an α-In2Se3-type monolayer of AlInS2Se (S-Al-Se-In-S from the bottom), relaxed from a polar start, fourfold metal below and sixfold above
functional: r²SCAN+rVV10
remark: not checked against measurements; another form is lower than the polar one
Al–Se bond length at 4-coordinated Al: 2.29 Å
Al–S bond length at 4-coordinated Al: 2.37 Å
In–S bond length at 6-coordinated In: 2.51 Å
In–Se bond length at 6-coordinated In: 2.82 Å